CaCrFeC₂ [I4̄m2]
functional: r²SCAN
ε2^inter(3 eV): 6.8
ε2^inter(5 eV): 8.6

BaIr₂Si₂ [I4/mmm]
functional: r²SCAN
ε2^inter(0.5 eV): 15
ε2^inter(0.75 eV): 16
ε2^inter(1 eV): 15
ε2^inter(1.25 eV): 17
ε2^inter(1.5 eV): 20
ε2^inter(2 eV): 12

Ta4Nb5In [P4/mmm]
functional: r²SCAN
ε2^inter(3 eV): 15
ε2^inter(5 eV): 17

AgAu₂SnTe₄ [I4̄2m]
functional: r2SCAN+rVV10
ε2^inter(3 eV): 8.5
ε2^inter(5 eV): 8.0

LaRh₂Al₂ [I4/mmm]
functional: r²SCAN
ε2^inter(0.5 eV): 72
ε2^inter(0.75 eV): 53
ε2^inter(1 eV): 36
ε2^inter(1.25 eV): 27
ε2^inter(1.5 eV): 19
ε2^inter(2 eV): 17

ScPd₅Zn₄ [P4/mmm]
functional: r²SCAN
ε2^inter(3 eV): 7.9
ε2^inter(5 eV): 7.3

Y6Ge3SeS2 [C2/m]
functional: r²SCAN
ε2^inter(3 eV): 8.1
ε2^inter(5 eV): 7.3

Nb₃MoIr₄ [Pmmm]
functional: r²SCAN
ε2^inter(0.5 eV): 57
ε2^inter(0.75 eV): 37
ε2^inter(1 eV): 30
ε2^inter(1.25 eV): 22
ε2^inter(1.5 eV): 20
ε2^inter(2 eV): 27

D019 Co₃Pt
functional: r²SCAN
ε2^inter(3 eV): 14
ε2^inter(5 eV): 7.1

ScHf₃Fe₄ [R3̄m]
functional: r²SCAN
ε2^inter(0.5 eV): 1.3
ε2^inter(0.75 eV): 1.2
ε2^inter(1 eV): 7.6
ε2^inter(1.25 eV): 18
ε2^inter(1.5 eV): 21
ε2^inter(2 eV): 26

Sr₂NiSn₈ [P4/mmm]
functional: r²SCAN
ε2^inter(3 eV): 9.4
ε2^inter(5 eV): 4.5

BaZnGa [Imm2]
functional: r²SCAN
ε2^inter(3 eV): 15
ε2^inter(5 eV): 3.6

YTaN₂ [R3̄m]
functional: r²SCAN
ε2^inter(0.5 eV): 28
ε2^inter(0.75 eV): 22
ε2^inter(1 eV): 63
ε2^inter(1.25 eV): 35
ε2^inter(1.5 eV): 18
ε2^inter(2 eV): 7.0

TbCo6Ge6 [P6/mmm]
functional: r²SCAN
ε2^inter(3 eV): 14
ε2^inter(5 eV): 14

Ca₃Te₂ [R3̄m]
functional: r2SCAN+rVV10
ε2^inter(3 eV): 1.4
ε2^inter(5 eV): 5.8

YPd₅P [P4/mmm]
functional: r²SCAN
ε2^inter(0.5 eV): 18
ε2^inter(0.75 eV): 15
ε2^inter(1 eV): 17
ε2^inter(1.25 eV): 27
ε2^inter(1.5 eV): 35
ε2^inter(2 eV): 29

BaPt₂SnAs [P2₁/m]
functional: r²SCAN
ε2^inter(3 eV): 7.6
ε2^inter(5 eV): 8.0

La₂RhBi₄ [P4̄m2]
functional: r2SCAN+rVV10
ε2^inter(3 eV): 11
ε2^inter(5 eV): 7.3

SrCuZn2Ga [Imm2]
functional: r²SCAN
ε2^inter(3 eV): 4.6
ε2^inter(5 eV): 4.9

SrNi4P2 [Cmmm]
functional: r²SCAN
ε2^inter(3 eV): 6.6
ε2^inter(5 eV): 5.3

Ni₈SiP₂ [Immm]
functional: r²SCAN
ε2^inter(3 eV): 9.8
ε2^inter(5 eV): 7.5

YMg₃Rh₄ [P4/mmm]
functional: r²SCAN
ε2^inter(0.5 eV): 44
ε2^inter(0.75 eV): 44
ε2^inter(1 eV): 29
ε2^inter(1.25 eV): 16
ε2^inter(1.5 eV): 13
ε2^inter(2 eV): 15

BaNi2Sn2 [C2/m]
functional: r²SCAN
ε2^inter(3 eV): 7.9
ε2^inter(5 eV): 6.2

LaNi4P2 [P42/mnm]
functional: r²SCAN
ε2^inter(3 eV): 11
ε2^inter(5 eV): 8.1

Pd₂Pt₉Zn [P4/mmm]
functional: r²SCAN
ε2^inter(0.5 eV): 156
ε2^inter(0.75 eV): 104
ε2^inter(1 eV): 64
ε2^inter(1.25 eV): 46
ε2^inter(1.5 eV): 34
ε2^inter(2 eV): 22

ScZrPt₄Si₂ [Amm2]
functional: r²SCAN
ε2^inter(0.5 eV): 20
ε2^inter(0.75 eV): 16
ε2^inter(1 eV): 12
ε2^inter(1.25 eV): 15
ε2^inter(1.5 eV): 17
ε2^inter(2 eV): 22

Y₂RuGa [P4/mmm]
functional: r²SCAN
ε2^inter(0.5 eV): 31
ε2^inter(0.75 eV): 51
ε2^inter(1 eV): 34
ε2^inter(1.25 eV): 19
ε2^inter(1.5 eV): 15
ε2^inter(2 eV): 16

HfCo₂Ga₅ [I4/mmm]
functional: r²SCAN
ε2^inter(0.5 eV): 36
ε2^inter(0.75 eV): 37
ε2^inter(1 eV): 34
ε2^inter(1.25 eV): 29
ε2^inter(1.5 eV): 25
ε2^inter(2 eV): 20

YTi₂CoIr [I4mm]
functional: r²SCAN
ε2^inter(3 eV): 16
ε2^inter(5 eV): 12

La₃Pt₅Si [Imma]
functional: r²SCAN
ε2^inter(0.5 eV): 62
ε2^inter(0.75 eV): 42
ε2^inter(1 eV): 36
ε2^inter(1.25 eV): 28
ε2^inter(1.5 eV): 23
ε2^inter(2 eV): 19

ScZr₂Zn [P4mm]
functional: r²SCAN
ε2^inter(3 eV): 14
ε2^inter(5 eV): 7.1

Li2TiIr2ZnGa2 [P-4m2]
functional: r²SCAN
ε2^inter(0.5 eV): 52
ε2^inter(0.75 eV): 31
ε2^inter(1 eV): 18
ε2^inter(1.25 eV): 14
ε2^inter(1.5 eV): 18
ε2^inter(2 eV): 17